B2 ScAl [Pm-3m]; TASK (remark: not checked against measurements); resistivity–mean free path product, constant-λ approximation: 21.2 ×10⁻¹⁶ Ω m²
the aqueous cleavage of the Ge-H bond of GeH3-H by HF, 3 further explicit waters, etchant at 1 mol/L, direct path with no adduct; ωB97M-V/C-PCM//B3LYP-D4 (remark: this method missed its lab check; the change with temperature is unreliable; ωB97M-V's barriers for Ge and SiGe are far above those from measured etch rates); log10 k (Eyring, per bond, k in s⁻¹, 80 °C, 1 M etchant): -10.4
Cl⁻ + SF2 dissociation channel of isolated SF2Cl⁻; ωB97M-V//ωB97X-D3(BJ) (remark: not checked against measurements); ΔE of dissociation at 0 K: 0.97 eV
amorphous phase of In-Ga-Zn-O with 4:2:3 cation stoichiometry, Zn atom (bonded to 3 O at 1.87 to 1.95 Å), pristine, quenched model 3; HSE06 on r²SCAN geometries (remark: such values missed their lab check; a learned potential made the glass); C_Q (e²qQ/h) of ⁶⁷Zn: 53.7 MHz
clean TiN(100), reaction WF6 → WF5* + F* at a full inhibitor layer of acetylacetone (enol) (bound by Hacac → C5H7O2* + ½ H2; 3.4 per nm²), cell footprint 1.78 nm²; rev-vdW-DF2//r²SCAN+rVV10 (remark: not checked against measurements); transition-state energy relative to the separated reactants: 1.43 eV; ΔETS = ETS(with inhibitor) − ETS(without inhibitor), best site on each surface: 3.78 eV
α-cristobalite SiO2(101) surface with a single-silanol density of 4.9 nm⁻², reaction O-SiMe2(NMe2)* → O-SiHMe2* + MeN=CH2 (β-hydride elimination; following O-H* + SiMe2(NMe2)2 → O-SiMe2(NMe2)* + HNMe2; the grafted Si is bonded to one O of the surface), cell cross-section 1.63 nm² parallel to the surface; transition-state theory on RPBE//r²SCAN+rVV10 (remark: not checked against measurements); log10 k (k in s⁻¹) at 100 °C: -30.8; log10 k (k in s⁻¹) at 200 °C: -21.3; log10 k (k in s⁻¹) at 300 °C: -15.2; log10 k (k in s⁻¹) at 400 °C: -10.9
amorphous Ga2O3, Ga atom (bonded to 5 O; 3.97 Å from the defect) at an O vacancy holding two H (charge 0; as two H on metals; the missing O was bonded to 4 Ga; nearest metals Ga at 1.8 Å, Ga at 2.1 Å, Ga at 2.2 Å, Ga at 2.3 Å and Ga at 3.2 Å); DFT-r2SCAN (remark: such values missed their lab check; a learned potential made the glass); ⁷¹Ga quadrupole coupling C_Q (eQV_zz/h): 14.9 MHz; ηQ: 0.63
O at the [1-100](11-23) STGB in hcp Ru (tilt axis [1-100], boundary plane (11-23)), A = 0.83 nm² per solute; DFT-r2SCAN (remark: only its sign was checked against measurements; the host has moments that may be an artifact); Rice-Wang change in work of separation per solute atom, solute at its most stable site on either fracture surface (negative if embrittling): -2.55 eV; W_sep(segregated) − W_sep(clean), solute at the lowest-energy site on either fracture surface: -0.49 J/m2